Calculated properties

According to HSE06, Zr3O3N2 (No. 63) has a largest principal value of the lattice thermal conductivity tensor at 300 K (HSE06, phonon BTE) of 17.95 W/mK.
At the r²SCAN level, Sr3Nb2O7 (No. 139) shows a compression modulus of 158 GPa.
According to r²SCAN, TiW2Si6 (No. 139) has a percentage of the positive CTE contribution offset by negative-Grüneisen modes at 300 K (r2SCAN) of 0.00 %, a r2SCAN full-QHA average linear CTE at 300 K of 7.8 ppm/°C and an abs(mean αL − 21 × 10⁻⁶/K) at 300 K (r²SCAN) of 13.5 ppm/°C.
At the r2SCAN+rVV10 level, In4Sb3Se (I4/mmm) shows a cell volume per atom of 26.9 Å^3/atom.
According to r2SCAN+DMFT at 600 K with a fixed double counting, Cr3Te2S2 (C2/m) has a resistivity change with the assumed scattering rate scaled by 0.1 of 3 %, a thermoelectric power factor S²σ of the paramagnetic phase at 600 K from DMFT of 0.1 μW/(cm K²) and an electronic thermal conductivity κe in the paramagnetic state at 600 K from DMFT of 2.8 W/mK.
According to r²SCAN, IrSbTe (No. 198) has a compression modulus of 133 GPa.
At the r2SCAN+rVV10 level, Sr3HoRhO6 (No. 167) shows a formation energy per atom of -2.91 eV atom⁻¹.
According to GGA-PBEsol, CoIr3 (I4/mmm) has a cell volume per atom of 13.2 Å^3/atom.